Simulation summary

With rev-vdW-DF2//r2SCAN+rVV10, we obtain for the removal of one surface atom as CCl2(g) on originally adsorbate-free diamond(100) with rows of non-buckled dimers in 2×1 order, with 11.9 Cl nm⁻² added by adsorption (in-plane supercell area: 1.01 nm2) (remark: not checked against measurements; an upper bound; r2SCAN+rVV10's magnetism here may be an artefact) an energy cost of removal at the easiest site found, with any ligands abstracted from the surface of 4.73 eV.
Calculations on the removal of one surface atom as SiBr4(g) on 4H-SiC(000-1), with one H on each top C atom, after replacing 9.2 H per nm² by Br (0.98 nm² cell) with HSE06//r2SCAN+rVV10 (remark: not checked against measurements; a rebuilt layer, which a real surface needn't reach; an upper bound; on the hexagonally stacked one of this polytype's two terraces) yield an energy cost of removal at the easiest site found, with any ligands abstracted from the surface of 3.58 eV.
Calculations on the removal of one surface atom as AuF(g) on clean Au(111) surface after uptake of 4.6 F atoms/nm² (in-plane supercell area: 0.87 nm2) with RPBE//r2SCAN+rVV10 (remark: not checked against measurements; an upper bound) yield an energy cost of removal at the easiest site found, with any ligands abstracted from the surface of 1.80 eV.